Calculated properties

r2SCAN+U run on thortveitite-type Ni₂As₂O₇ finished: elastic constant (C46) = 1.0 GPa
r2SCAN run on monoclinic NaGe₂O₂(AsO₄) (C2/c, #15) finished: distance to the next valence band = 0.04 eV
r2SCAN shifted to the HSE06 gap run on monoclinic EuGa₃(BO₃)₄ (C2, #5) finished: onset of direct absorption at 1 per μm = 2.86 eV, calculated onset above band gap = 0.06 eV, onset of direct absorption at 10 per μm = 2.92 eV, direct absorption at 589 nm = 0.00 per μm, efficiency of an ideal solar cell 0.5 μm thick by direct absorption = 6.1 %
r2SCAN run on Mo2CrB2 (P4/mbm) (remark: metallic, and in good metals electrons carry most of the heat) finished: bulk over shear modulus = 1.46, longitudinal sound speed = 8.17 km/s, transverse sound speed = 4.89 km/s, mean sound speed = 5.41 km/s, Debye temperature = 734 K, minimum lattice thermal conductivity = 2.1 W/(m K)
r2SCAN+rVV10 shifted to the HSE06 gap run on triclinic Tl₄Ta₂Se₁₁ (P-1, #2) finished: refractive index at 589 nm (at 4° from c) = 3.72, refractive index at 589 nm (at 15° from a) = 3.84, refractive index at 589 nm (at 20° from b) = 3.97
r2SCAN+rVV10 run on monoclinic C₁₃H₁₅Cl₄NO₄ (P2₁, #4) finished: mean electron effective mass = 13.00 m_e
r2SCAN+rVV10 run on rhombohedral BaSrPdIn (R3m, #160) finished: log moment slope with log volume = -2.39, hydrostatic bulk modulus = 15.2 GPa
r2SCAN run on hexagonal Sr₂Mg₁₇ (P6₃/mmc, #194) finished: interband ε2 (3 eV) = 3.7, interband ε2 (5 eV) = 0.86